DFT results

triclinic Be₄La₂YScO₁₀ (P1, no. 1) was studied in GGA-PBE (remark: doubtful: it includes the strain energy of another functional's geometry), where its alloy formation enthalpy from the Cc parent compounds Be₂LaYO₅ and Be₂LaScO₅ equals 13.26 meV/atom.